Calculated properties

When the band of the bend of OH bonded to Si and Zr (one mode per cell) at the reacting site after the step Zr-O-H* + HfCl4 → Zr-O-HfCl3* + HCl (earlier: ZrCl4 binds at O-H and loses Cl as HCl, then H2O replaces the grafted group's Cl with OH, releasing HCl (three times)) on hydroxylated α-cristobalite SiO2(101) (single silanols, 4.9 OH/nm²) (cell covering 1.6 square nanometres) is calculated with r2SCAN+rVV10 (remark: not checked against measurements; the product may have lower forms), the IR intensity per cell with the field normal to the surface is 150 km/mol.